Compound	Symmetry	System	Theory	Remark	Result
alpha-Ga2O3	R-3c	Mn on Ga's site, charge +1, 3 unpaired electrons, no free-carrier scattering, 1e20 defects/cm³, averaged over directions	PBEsol (partly with r2SCAN force constants) + T-matrix and Boltzmann transport	the same calculation in r2SCAN missed its lab check on dopants that give free carriers; the defect's scattering is probably a little low; leaves out scattering by the defect's spin or reorientation	reduction of the lattice thermal conductivity at 300 K 3.7 %; added thermal resistivity at 300 K 2.5 m K/kW
Si	-	Co interstitial ($\mathrm{Co_{i}}$), charge state +1, 2 unpaired electrons, free-carrier scattering neglected, defect concentration 1 × 10²⁰ cm⁻³	PBEsol (partly with r2SCAN force constants) + T-matrix and Boltzmann transport	the same calculation in r2SCAN missed its lab check on dopants that give free carriers; leaves out scattering by the defect's spin or reorientation; sensitive to a small gap between the defect's levels	reduction of the lattice thermal conductivity at 300 K 45 %; added thermal resistivity at 300 K 6.1 m K/kW
TeZn	-	Te-site P (PTe), charge state -1, free-carrier scattering neglected, defect concentration 1 × 10²⁰ cm⁻³	HSE06 (partly with r2SCAN force constants) + T-matrix and Boltzmann transport	the same calculation in r2SCAN missed its lab check on dopants that give free carriers; the defect's scattering is probably a little low	reduction of the lattice thermal conductivity at 300 K 21 %; added thermal resistivity at 300 K 15 m K/kW
AlSb	-	Sb-site Cl (ClSb), q = 0, Cl displaced into an interstitial–vacancy-like geometry, n$_{def}$ = 1 × 10²⁰ cm⁻³	r2SCAN + T-matrix and Boltzmann transport	this method missed its lab check	reduction of the lattice thermal conductivity at 300 K 74 %; added thermal resistivity at 300 K 44 m K/kW
bixbyite In$_2$O$_3$	-	In-site Mn (MnIn), C2-symmetric In site, charge +2, 2 unpaired electrons, free-carrier scattering excluded, 1×10²⁰ defects cm⁻³	HSE06 (partly with r2SCAN force constants) + T-matrix and Boltzmann transport	the same calculation in r2SCAN missed its lab check on dopants that give free carriers; the defect's scattering is probably a little low; leaves out scattering by the defect's spin or reorientation	reduction of the lattice thermal conductivity at 300 K 19 %; added thermal resistivity at 300 K 19 m K/kW
4H-SiC	P63mc	Ca on C's site, 4H polytype, hexagonal (h) C site, charge +3, 1 unpaired electron, Ca relaxed off the site, no free-carrier scattering, 1e20 defects/cm³, averaged over directions	PBEsol (partly with r2SCAN force constants) + T-matrix and Boltzmann transport	the same calculation in r2SCAN missed its lab check on dopants that give free carriers; the defect's scattering is probably a little low; leaves out scattering by the defect's spin or reorientation; may not be converged in the phonon mesh; rough, as its electronic state depends on the k-points	reduction of the lattice thermal conductivity at 300 K 70 %; added thermal resistivity at 300 K 5.4 m K/kW
C	Fd-3m	substitutional Ni dopant (NiC), charge state +2, free-carrier scattering neglected, defect concentration 1 × 10²⁰ cm⁻³	HSE06 (partly with r2SCAN force constants) + T-matrix and Boltzmann transport	the same calculation in r2SCAN missed its lab check on dopants that give free carriers; from a small supercell, whose images affect the defect strongly	reduction of the lattice thermal conductivity at 300 K 75 %; added thermal resistivity at 300 K 1.1 m K/kW
beta-N$_4$Si$_3$	-	C interstitial ($\mathrm{C_{i}}$), charge state -2, free-carrier scattering neglected, defect concentration 1 × 10²⁰ cm⁻³, directionally averaged	r2SCAN + T-matrix and Boltzmann transport	this method missed its lab check on dopants that give free carriers; the defect's scattering is probably a little low; this method makes the pure crystal's conductivity far too high; a defect's relative effect may be much too large	reduction of the lattice thermal conductivity at 300 K 60 %
zinc-blende BP	-	Al interstitial ($\mathrm{Al_{i}}$), defect charge +2, spin moment 1 μ$_B$, 1×10²⁰ defects per cm³, phonon-electron scattering not included	HSE06 (partly with r2SCAN force constants) + T-matrix and Boltzmann transport	the same calculation in r2SCAN missed its lab check on dopants that give free carriers; leaves out scattering by the defect's spin or reorientation; from a small supercell, whose images affect the defect strongly; the force constants are rough	reduction of the lattice thermal conductivity at 300 K 56 %; added thermal resistivity at 300 K 2.4 m K/kW
α-Al$_2$O$_3$	R-3c	Si interstitial ($\mathrm{Si_{i}}$), charge state +2, free-carrier scattering neglected, defect concentration 1 × 10²⁰ cm⁻³, directionally averaged	HSE06 (partly with r2SCAN force constants) + T-matrix and Boltzmann transport	the same calculation in r2SCAN missed its lab check on dopants that give free carriers; the defect's scattering is probably a little low	reduction of the lattice thermal conductivity at 300 K 35 %; added thermal resistivity at 300 K 14 m K/kW